Simulation summary

- KLaO$_{6}$Ti$_{2}$ (I-42m), (001)-plane biaxial strain: +3%: DFT-PBEsol out-of-plane strain normal to (001) -1.980 %